Simulation summary

* MgPtSi in Pnma: DFT-r2SCAN interband ε2 (3 eV) 9.4, interband ε2 (5 eV) 6.7